Calculated properties

KMn2CuSb2 [I41md] | r²SCAN | maximum altermagnetic spin splitting 0.44 eV | mean altermagnetic band splitting 0.112 eV | energy gain of the most stable altermagnetic configuration over the lowest non-altermagnetic one 3.8 meV per magnetic atom
MnCN2 [P63/mmc] | r²SCAN | maximum altermagnetic spin splitting 0.20 eV | energy gain of the most stable altermagnetic configuration over the lowest non-altermagnetic one 2.9 meV per magnetic atom
CoMnF6 [C2/c] | r2SCAN+U | maximum altermagnetic spin splitting 0.45 eV | mean altermagnetic band splitting 0.145 eV | energy gain of the most stable altermagnetic configuration over the lowest non-altermagnetic one 7.8 meV per magnetic atom
CsMnPO4 [Pna21] | r2SCAN+rVV10 | maximum altermagnetic spin splitting 0.08 eV | mean altermagnetic band splitting 0.010 eV | energy gain of the most stable altermagnetic configuration over the lowest non-altermagnetic one 0.1 meV per magnetic atom
orthorhombic FeICl [I212121] | r2SCAN+U | maximum altermagnetic spin splitting 0.25 eV | mean altermagnetic band splitting 0.066 eV | energy gain of the most stable altermagnetic configuration over the lowest non-altermagnetic one 5.2 meV per magnetic atom
Mn2I3Cl [C2] | r2SCAN+U+rVV10 | maximum altermagnetic spin splitting 0.40 eV | mean altermagnetic band splitting 0.066 eV | energy gain of the most stable altermagnetic configuration over the lowest non-altermagnetic one 7.6 meV per magnetic atom
orthorhombic manganese indium oxide Mn2InO4 [Imma] | r2SCAN+rVV10 | maximum altermagnetic spin splitting 0.33 eV | mean altermagnetic band splitting 0.046 eV | energy gain of the most stable altermagnetic configuration over the lowest non-altermagnetic one 6.0 meV per magnetic atom
tetragonal sodium manganese chloride NaMnCl3 [I-4] | r2SCAN+U | maximum altermagnetic spin splitting 0.36 eV | mean altermagnetic band splitting 0.067 eV | energy gain of the most stable altermagnetic configuration over the lowest non-altermagnetic one 1.3 meV per magnetic atom